Compound, Case, Method, Remark, Vertical level above valence band of amorphous Al2O3 (charge +1 to 0) [eV], Relaxation energy after the vertical transition (charge +1 to 0) [eV], Mass-weighted displacement ΔQ between the charge states (+1/0) [amu^½ Å]
interstitial oxygen near the interface between amorphous Al2O3 and the underlying amorphous SiO2, "in a-SiO2, 0.7 Å from interface 2, bonded to 1 Al + 1 Si for q = +1 and 1 Al + 1 Si for q = -2", DFT-HSE06, one site in one model; the defect moves or rebonds away from this site; this method missed its lab check; includes rebonding, 2.71, 2.41, 14.3